A 2D sheet of Hf1 S3 Se1 Sn1 (-1.6% uniaxial strain in its plane, at right angles to a shortest lattice vector) was studied in PBE (remark: doubtful: the gap is so narrow that the bands may be inverted), where its mean electron mass equals 0.32 electron masses. Within SCAN, beta-silicon nitride is found to have a mean electron mass of 0.49 electron masses. As measured, Si3N4 (amorphous) has an electron mass of 0.5 m_e (film, approximate value).